At the r²SCAN+rVV10 level, Zr₂PuK₃Te₆ (space group C2/m, #12) shows a K 3p electron count per atom (filled states) of 6.0, a mean energy of the filled potassium 3p states measured from the Fermi level of -15.29 eV, a Pu 6d electron count per atom (filled states) of 2.2, a Pu 5f electron count per atom (filled states) of 5.5, a mean energy of the filled plutonium 5f states measured from the Fermi level of -0.99 eV and a Zr 4d electron count per atom (filled states) of 2.8.
At the r²SCAN+U level, Np₂TlF₈ (space group C2/m, #12) shows a Np 5f electron count per atom (filled states) of 3.8, a mean energy of the filled neptunium 5f states measured from the Fermi level of -1.40 eV, a F 2p electron count per atom (filled states) of 5.5 and a mean energy of the filled fluorine 2p states measured from the Fermi level of -5.46 eV.
At the DFT-r2SCAN level, Ga₁₂AuY₄ (space group Im3̄m, #229) shows a Ga 4p electron count per atom (filled states) of 2.1 and a mean energy of the filled gallium 4p states measured from the Fermi level of -3.66 eV.
According to r²SCAN+rVV10, C18H16CdN14O2 (space group P-1) has a N 2p electron count per atom (filled states) of 3.4, a nitrogen 2p band centre (filled states only, valence band top at zero) of -4.22 eV, a H 1s electron count per atom (filled states) of 0.6 and a hydrogen 1s band centre (filled states only, valence band top at zero) of -6.36 eV.
At the DFT-r2SCAN level, TaGa₅La₃O₁₄ (space group P321, #150) shows a La 5d electron count per atom (filled states) of 1.1, a mean energy of the filled lanthanum 5d states measured from the Fermi level of -7.05 eV, a La 4f electron count per atom (filled states) of 0.2, a mean energy of the filled lanthanum 4f states measured from the Fermi level of -6.15 eV, a Ga 4s electron count per atom (filled states) of 0.5 and a mean energy of the filled gallium 4s states measured from the Fermi level of -9.75 eV.
According to DFT-r2SCAN, Al₂Rh₂La (space group I4/mmm, #139) has a La 5d electron count per atom (filled states) of 2.0, a mean energy of the filled lanthanum 5d states measured from the Fermi level of -2.60 eV, a La 4f electron count per atom (filled states) of 0.2, a mean energy of the filled lanthanum 4f states measured from the Fermi level of -1.82 eV, a Rh 4d electron count per atom (filled states) of 8.5 and a mean energy of the filled rhodium 4d states measured from the Fermi level of -2.58 eV.
According to r²SCAN+U, NiGa2CrO6 (space group C2/c) has a Cr 3d electron count per atom (filled states) of 3.9, a mean energy of the filled chromium 3d states measured from the Fermi level of -3.19 eV, an O 2p electron count per atom (filled states) of 5.0 and a mean energy of the filled oxygen 2p states measured from the Fermi level of -3.44 eV.
At the DFT-r2SCAN level, AuMnSe₂ (space group R3̄m, #166) shows a Mn 3d electron count per atom (filled states) of 5.3, a mean energy of the filled manganese 3d states measured from the Fermi level of -3.41 eV, an Au 5d electron count per atom (filled states) of 9.6, a mean energy of the filled gold 5d states measured from the Fermi level of -3.11 eV, a Se 4p electron count per atom (filled states) of 4.7 and a mean energy of the filled selenium 4p states measured from the Fermi level of -3.34 eV.
At the DFT-r2SCAN level, NbNiCu (space group P-6m2) shows a Nb 4d electron count per atom (filled states) of 4.5, a mean energy of the filled niobium 4d states measured from the Fermi level of -2.41 eV, a Ni 3d electron count per atom (filled states) of 8.8, a mean energy of the filled nickel 3d states measured from the Fermi level of -1.77 eV, a Cu 3d electron count per atom (filled states) of 9.6 and a mean energy of the filled copper 3d states measured from the Fermi level of -3.28 eV.
According to DFT-r2SCAN, Sn₆InLa₃ (space group Cmmm, #65) has an In 5p electron count per atom (filled states) of 1.7, a mean energy of the filled indium 5p states measured from the Fermi level of -3.02 eV, a Sn 5s electron count per atom (filled states) of 1.4, a mean energy of the filled tin 5s states measured from the Fermi level of -6.99 eV, a Sn 5p electron count per atom (filled states) of 2.5 and a mean energy of the filled tin 5p states measured from the Fermi level of -2.21 eV.
According to DFT-r2SCAN, SnCoZr₄ (space group P4/mcc, #124) has a Zr 4d electron count per atom (filled states) of 3.1, a mean energy of the filled zirconium 4d states measured from the Fermi level of -1.44 eV, a Co 3d electron count per atom (filled states) of 7.9, a mean energy of the filled cobalt 3d states measured from the Fermi level of -2.03 eV, a Sn 5s electron count per atom (filled states) of 1.3 and a mean energy of the filled tin 5s states measured from the Fermi level of -7.89 eV.
At the r²SCAN+rVV10 level, PaSc₂K₂S₆ (space group C2/m, #12) shows a S 3p electron count per atom (filled states) of 4.8 and a sulfur 3p band centre (filled states only, valence band top at zero) of -3.73 eV.
At the DFT-r2SCAN level, CuPt₅Mg₂ (space group I4/mmm, #139) shows a Pt 5d electron count per atom (filled states) of 9.1, a mean energy of the filled platinum 5d states measured from the Fermi level of -3.23 eV, a Cu 3d electron count per atom (filled states) of 9.8 and a mean energy of the filled copper 3d states measured from the Fermi level of -2.18 eV.
According to DFT-r2SCAN, SnRh₂Na₂O₆ (space group C2/m, #12) has a Rh 4d electron count per atom (filled states) of 7.3, a rhodium 4d band centre (filled states only, valence band top at zero) of -2.02 eV, a Sn 5s electron count per atom (filled states) of 0.7, a tin 5s band centre (filled states only, valence band top at zero) of -6.78 eV, a Sn 5p electron count per atom (filled states) of 0.8 and a tin 5p band centre (filled states only, valence band top at zero) of -5.41 eV.
At the DFT-r2SCAN level, Li₂Sn(OH)₆·2H₂O (space group P2₁/c, #14) shows a Sn 5s electron count per atom (filled states) of 0.7, a tin 5s band centre (filled states only, valence band top at zero) of -6.25 eV, a Sn 5p electron count per atom (filled states) of 1.0, a tin 5p band centre (filled states only, valence band top at zero) of -3.63 eV, an O 2p electron count per atom (filled states) of 5.1 and an oxygen 2p band centre (filled states only, valence band top at zero) of -2.26 eV.
According to DFT-r2SCAN, PaK₄O₅ (space group P1̄, #2) has a K 3p electron count per atom (filled states) of 6.0, a potassium 3p band centre (filled states only, valence band top at zero) of -12.26 eV, a Pa 6d electron count per atom (filled states) of 1.7, a protactinium 6d band centre (filled states only, valence band top at zero) of -2.33 eV, a Pa 5f electron count per atom (filled states) of 1.6 and a protactinium 5f band centre (filled states only, valence band top at zero) of -1.27 eV.
According to DFT-r2SCAN, Al₂InPt₈ (space group C2/m, #12) has an Al 3p electron count per atom (filled states) of 2.1 and a mean energy of the filled aluminum 3p states measured from the Fermi level of -4.95 eV.
At the r²SCAN+U level, MnAcAsO₆ (space group P312, #149) shows a Mn 3d electron count per atom (filled states) of 4.8, a manganese 3d band centre (filled states only, valence band top at zero) of -3.36 eV, an Ac 6d electron count per atom (filled states) of 0.9, an actinium 6d band centre (filled states only, valence band top at zero) of -2.78 eV, an Ac 5f electron count per atom (filled states) of 0.4 and an actinium 5f band centre (filled states only, valence band top at zero) of -2.10 eV.
At the DFT-r2SCAN level, KAg2SbS3 (space group P-1) shows a Sb 5p electron count per atom (filled states) of 2.6, a S 3p electron count per atom (filled states) of 4.9 and a sulfur 3p band centre (filled states only, valence band top at zero) of -2.65 eV.
At the DFT-r2SCAN level, AlFeCsH₆ (space group P312, #149) shows a H 1s electron count per atom (filled states) of 1.2 and a hydrogen 1s band centre (filled states only, valence band top at zero) of -4.20 eV.
According to r²SCAN+rVV10, MgAsSe3 (space group R-3) has an As 4s electron count per atom (filled states) of 1.5, an arsenic 4s band centre (filled states only, valence band top at zero) of -12.08 eV, an As 4p electron count per atom (filled states) of 2.9, a Se 4p electron count per atom (filled states) of 4.6 and a selenium 4p band centre (filled states only, valence band top at zero) of -1.93 eV.
According to DFT-r2SCAN, Lu₂Sr₃O₆ (space group I4/mmm, #139) has a Lu 5d electron count per atom (filled states) of 1.4, a lutetium 5d band centre (filled states only, valence band top at zero) of -2.39 eV, a Lu 4f electron count per atom (filled states) of 14, a lutetium 4f band centre (filled states only, valence band top at zero) of -1.46 eV, an O 2p electron count per atom (filled states) of 5.1 and an oxygen 2p band centre (filled states only, valence band top at zero) of -1.85 eV.
According to DFT-r2SCAN, Au₆PtPd₃ (space group P2₁/m, #11) has a Pd 4d electron count per atom (filled states) of 9.4, a mean energy of the filled palladium 4d states measured from the Fermi level of -2.07 eV, a Pt 5d electron count per atom (filled states) of 9.1, a mean energy of the filled platinum 5d states measured from the Fermi level of -2.50 eV, an Au 5d electron count per atom (filled states) of 9.7 and a mean energy of the filled gold 5d states measured from the Fermi level of -4.08 eV.
According to r²SCAN+rVV10, C₃₀H₂₈N₂S₁₆ (space group P1̄, #2) has a S 3p electron count per atom (filled states) of 3.8 and a sulfur 3p band centre (filled states only, valence band top at zero) of -4.53 eV.
At the DFT-r2SCAN level, Li2As (space group P-62c) shows an As 4s electron count per atom (filled states) of 1.7, a mean energy of the filled arsenic 4s states measured from the Fermi level of -10.38 eV, an As 4p electron count per atom (filled states) of 4.4 and a mean energy of the filled arsenic 4p states measured from the Fermi level of -2.37 eV.
At the r²SCAN+U level, SrVO3 (space group P21/m) shows a V 3d electron count per atom (filled states) of 3.0, a vanadium 3d band centre (filled states only, valence band top at zero) of -3.91 eV, an O 2p electron count per atom (filled states) of 5.0 and an oxygen 2p band centre (filled states only, valence band top at zero) of -4.05 eV.
According to DFT-r2SCAN, La3Ag4Sn4 (space group Immm) has a La 5d electron count per atom (filled states) of 2.2, a mean energy of the filled lanthanum 5d states measured from the Fermi level of -2.05 eV, a La 4f electron count per atom (filled states) of 0.1, a mean energy of the filled lanthanum 4f states measured from the Fermi level of -1.51 eV, an Ag 4d electron count per atom (filled states) of 9.8 and a mean energy of the filled silver 4d states measured from the Fermi level of -4.94 eV.
At the DFT-r2SCAN level, MoTiC₂ (space group R3m, #160) shows a Ti 3d electron count per atom (filled states) of 2.7, a mean energy of the filled titanium 3d states measured from the Fermi level of -3.66 eV, a Mo 4d electron count per atom (filled states) of 4.9, a C 2p electron count per atom (filled states) of 3.3 and a mean energy of the filled carbon 2p states measured from the Fermi level of -3.90 eV.
According to r²SCAN+rVV10, SnHg₂Cl₂ (space group R3̄m, #166) has a Hg 5d electron count per atom (filled states) of 10, a mercury 5d band centre (filled states only, valence band top at zero) of -5.21 eV, a Sn 5s electron count per atom (filled states) of 2.0, a tin 5s band centre (filled states only, valence band top at zero) of -5.71 eV, a Sn 5p electron count per atom (filled states) of 1.3 and a Cl 3p electron count per atom (filled states) of 5.4.
According to DFT-r2SCAN, InPd₉Ti₂ (space group P4/mmm, #123) has a Ti 3d electron count per atom (filled states) of 2.6, a mean energy of the filled titanium 3d states measured from the Fermi level of -2.54 eV, a Pd 4d electron count per atom (filled states) of 9.3, a mean energy of the filled palladium 4d states measured from the Fermi level of -2.97 eV, an In 5s electron count per atom (filled states) of 1.2 and a mean energy of the filled indium 5s states measured from the Fermi level of -5.72 eV.
According to DFT-r2SCAN, Sn₃In₁₂Mg (space group P4/mmm, #123) has a Sn 5p electron count per atom (filled states) of 2.3 and a mean energy of the filled tin 5p states measured from the Fermi level of -3.08 eV.
According to DFT-r2SCAN, InPt₃Mg₃ (space group R3̄m, #166) has a Pt 5d electron count per atom (filled states) of 9.4, a mean energy of the filled platinum 5d states measured from the Fermi level of -3.55 eV, an In 5s electron count per atom (filled states) of 1.3, a mean energy of the filled indium 5s states measured from the Fermi level of -6.75 eV, an In 5p electron count per atom (filled states) of 2.7 and a mean energy of the filled indium 5p states measured from the Fermi level of -3.77 eV.